Calculated properties

* Rh3RuZr4 (space group I4/mmm, no. 139): r²SCAN E_f -0.8 eV atom⁻¹
* Ge3Sb3Ti10 (space group P-62m, no. 189): r²SCAN volumetric mass density 6.33 g/cm^3